At the B2GP-PLYP-D3(BJ)//ωB97X-D3(BJ) level, the reaction TaCl4(OCH2CF3)(g) + e⁻ → TaCl3(OCH2CF3)(g) + Cl⁻(g) (remark: not checked against measurements) shows a thermodynamic energy threshold E_thr at 0 K of 0.47 eV.

According to ωB97M-V//ωB97X-D3(BJ), the reaction TaOI(g) + e⁻ → TaI(g) + O⁻(g) (remark: not checked against measurements; a ground state's spin is unsure) has a thermodynamic energy threshold E_thr at 0 K of 6.77 eV.

According to B2GP-PLYP-D3(BJ)//ωB97X-D3(BJ), the gas-phase dissociative electron attachment e⁻ + P(NH2)3 → P(NH2)2⁻ + NH2 (remark: not checked against measurements) has a thermodynamic energy threshold E_thr at 0 K of 3.19 eV.

According to PBE0-D3(BJ)//ωB97X-D3(BJ), the gas-phase ion-pair formation e⁻ + SrO → Sr⁺ + O⁻ + e⁻ (remark: not checked against measurements) has a thermodynamic energy threshold E_thr at 0 K of 8.48 eV.

According to PBE0-D3(BJ)//ωB97X-D3(BJ), gas-phase dissociative attachment (e + RhH(OAc)2 → OAc⁻ + RhH(OAc)) (remark: not checked against measurements) has a thermodynamic energy threshold E_thr at 0 K of 0.95 eV.

According to ωB97M-V//ωB97X-D3(BJ), the gas-phase dissociative electron attachment e⁻ + ClO2 → ClO⁻ + O (remark: not checked against measurements) has a thermodynamic energy threshold E_thr at 0 K of 0.23 eV.

According to CCSD(T)//ωB97X-D3(BJ), the gas-phase dissociative ionization e⁻ + TeH(SMe) → Te(SMe)⁺ + H + 2 e⁻ (remark: not checked against measurements; a ground state's spin is unsure) has a thermodynamic energy threshold E_thr at 0 K of 10.74 eV.

At the B2GP-PLYP-D3(BJ)//ωB97X-D3(BJ) level, the dipolar dissociation (DD) channel e + AsH2(CF3) → H⁻ + [AsH(CF3)]⁺ + e (gas phase, rearranged cation) (remark: not checked against measurements) shows a thermodynamic energy threshold E_thr at 0 K of 11.32 eV.

At the r2SCAN-D4//ωB97X-D3(BJ) level, the gas-phase dissociative ionization e⁻ + SiCl2(SMe2) → SiCl2⁺ + Me2S + 2 e⁻ (remark: not checked against measurements) shows a thermodynamic energy threshold E_thr at 0 K of 10.17 eV.

According to PBE0-D3(BJ)//ωB97X-D3(BJ), the gas-phase dissociative ionization e⁻ + TaO(OMe) → TaO + OCH3⁺ (rearranged) + 2 e⁻ (remark: not checked against measurements) has a thermodynamic energy threshold E_thr at 0 K of 11.94 eV.

According to r2SCAN-D4//ωB97X-D3(BJ), the gas-phase dissociative electron attachment e⁻ + Ir(thd)(CO) → Ir(CO) + thd⁻ (thd: 2,2,6,6-tetramethyl-3,5-heptanedionato) (remark: not checked against measurements) has a thermodynamic energy threshold E_thr at 0 K of 1.03 eV.

At the ωB97M-V//ωB97X-D3(BJ) level, the gas-phase ion-pair formation e⁻ + Co(NMe2)2 → Co(NMe2)⁺ + NMe2⁻ + e⁻ (remark: not checked against measurements) shows a thermodynamic energy threshold E_thr at 0 K of 9.13 eV.

At the ωB97M-V//ωB97X-D3(BJ) level, the gas-phase dissociative electron attachment e⁻ + SiH2(NCMe) → SiH(NCMe) + H⁻ (NCMe: acetonitrile) (remark: not checked against measurements) shows a thermodynamic energy threshold E_thr at 0 K of 2.41 eV.

At the ωB97M-V//ωB97X-D3(BJ) level, the gas-phase ion-pair formation e⁻ + Ir(Me-amd)(C2H4) → Ir(C2H4)⁺ + Me-amd⁻ + e⁻ (Me-amd: N,N'-dimethylacetamidinato) (remark: not checked against measurements) shows a thermodynamic energy threshold E_thr at 0 K of 9.35 eV.

At the B2GP-PLYP-D3(BJ)//ωB97X-D3(BJ) level, the Cl⁻ + Mo(OH)⁺ ion-pair channel of gas-phase MoCl(OH) under electron impact (remark: not checked against measurements) shows a thermodynamic energy threshold E_thr at 0 K of 8.23 eV.

At the PBE0-D3(BJ)//ωB97X-D3(BJ) level, the gas-phase EI fragmentation HfH4 + e⁻ → [HfH3]⁺ + H + 2e⁻ (remark: not checked against measurements) shows a thermodynamic energy threshold E_thr at 0 K of 10.58 eV.